1. Sr3LaBiCu2HgO10 (space group No. 1): r2SCAN+U field gradient Vzz (Hg) -69.0 ×10²¹ V/m², field gradient's asymmetry (Hg) 0.06, quadrupole coupling size (Hg) 646 MHz, highest NQR line (Hg) 323 MHz
2. YHfRh (space group No. 12): DFT (r2SCAN) field gradient Vzz (Y) 2.32 ×10²¹ V/m², field gradient's asymmetry (Y) 0.51, field gradient Vzz (Hf) 5.04 ×10²¹ V/m², field gradient's asymmetry (Hf) 0.87, quadrupole coupling size (Hf) 411 MHz, highest NQR line (Hf) 80.9 MHz
3. Sr4AuN (space group No. 88): DFT (r2SCAN) field gradient Vzz (Au) 8.61 ×10²¹ V/m², field gradient's asymmetry (Au) 0.00
4. HfCo2Au (space group No. 123): DFT (r2SCAN) field gradient Vzz (Au) 0.37 ×10²¹ V/m², field gradient's asymmetry (Au) 0.00, quadrupole coupling size (Au) 4.88 MHz, highest NQR line (Au) 2.44 MHz
5. Y2IrGe6 (space group No. 64): DFT (r2SCAN) field gradient Vzz (Ir) -11.7 ×10²¹ V/m², field gradient's asymmetry (Ir) 0.46, quadrupole coupling size (Ir) 231 MHz, highest NQR line (Ir) 119 MHz
6. Ni2Pd2Pt (space group No. 71): DFT (r2SCAN) field gradient Vzz (Pt) 4.53 ×10²¹ V/m², field gradient's asymmetry (Pt) 0.99
7. Ni3Pt (space group No. 139): DFT (r2SCAN) field gradient Vzz (Pt) 0.04 ×10²¹ V/m², field gradient's asymmetry (Pt) 0.00
8. LaEu2PdPt2Pb3 (space group No. 38): DFT (r2SCAN) field gradient Vzz (La) 4.77 ×10²¹ V/m², field gradient's asymmetry (Eu) 0.13